Simulation summary

We ran LAK ΔSCF on r²SCAN geometries on the nearest metal to an H on metal at an O vacancy holding two H (charge 0) in InGaZnO$_4$ in a low-density amorphous state at 4.75 g/cm³ (remark: not checked against measurements; a learned potential made the glass; some sites include a lasting rearrangement of the glass) and found that its core-level In 3d binding-energy shift (relative to its element's mean in the defect-free film, highest of 6 sites where that is In) is 0.35 eV, its scatter (1σ) of the core-level In 3d binding-energy shift (over 6 sites where that is In) is 0.18 eV, its core-level Zn 2p binding-energy shift (relative to its element's mean in the defect-free film, mean over 6 sites where that is Zn) is 0.09 eV, its core-level Zn 2p binding-energy shift (relative to its element's mean in the defect-free film, lowest of 6 sites where that is Zn) is -0.54 eV, its core-level Zn 2p binding-energy shift (relative to its element's mean in the defect-free film, highest of 6 sites where that is Zn) is 0.46 eV and its scatter (1σ) of the core-level Zn 2p binding-energy shift (over 6 sites where that is Zn) is 0.38 eV.